Calculations on a sheet of AuH4CoO4 [P-1] (1 layer) with r2SCAN+rVV10 yield an ionization potential of 3.29 eV.
Calculations on a sheet of BiSbTe3 [C2/m] (2 layers) with PBE+D3(BJ) yield an ionization potential of 4.79 eV.